orthorhombic Gd3Pt3Ga8 in Immm, no. 71; PBE+U; mean atomic volume: 18.8 Å³ per atom
orthorhombic Hg4PbSiP4 in Amm2, no. 38, at 3 gigapascals; PBEsol; mean atomic volume: 19.6 Å³ per atom
In3AlO6 in R3; PBE; mean atomic volume: 11.9 Å³ per atom
trigonal GeIn3SbSe7 in P3m1, no. 156, -2.25% equibiaxial strain in (0001); rVV10; mean atomic volume: 25.9 Å³ per atom
ZnCdO2 in P4/mmm; PBEsol; mean atomic volume: 11.5 Å³ per atom
orthorhombic TiTaSi4 in F222, no. 22, -4.5% equibiaxial strain in (001); SevenNet-l3i5 (machine-learned potential); mean atomic volume: 13.6 Å³ per atom
orthorhombic In2GaAlSb4 in Pmm2, no. 25; MACE-MPA-0 (machine-learned potential); mean atomic volume: 32.8 Å³ per atom
SnSi5N8 in R-3m; PBEsol; mean atomic volume: 9.1 Å³ per atom